Computed values

At the r2SCAN+rVV10 level, Au2N4TeSe (P1) (remark: doubtful: it includes the strain energy of another functional's geometry) shows an E$_{mix}$ (ref. AuN$_2$Te and AuN$_2$Se, both P$\bar{1}$) of 1.141 meV/atom.